Calculated properties

Crystal	Space group	Case	Functional	Result
LiBSiSe4	I-4, No. 82	-	SevenNet-l3i5 (machine-learned potential)	shear modulus (Hill average) 17.45 GPa; Young's modulus (Hill average) 43.86 GPa; elastic constant C11 51.02 GPa; elastic constant C12 11.32 GPa; elastic constant C13 25.07 GPa; elastic constant C33 46.94 GPa
Pd4Se3S5	R3, No. 146	under biaxial strain of +1.6% in the (0001) plane	DFT-r2SCAN	volume 18.7 Å³/atom
Ge2HfTiO6	Pmm2, No. 25	-	DFT-PBE	density 5.745 g/cm³; mean distance to the nearest neighbour 1.962 Å; lattice constant a 3.909 Å; lattice constant b 7.739 Å; lattice constant c 4.467 Å; mean distance from the Ge site to its 8 nearest neighbours 2.584 Å
PtCdPb	P4/nmm, No. 129	-	DFT-PBE	density 11.67 g/cm³; mean distance to the nearest neighbour 2.870 Å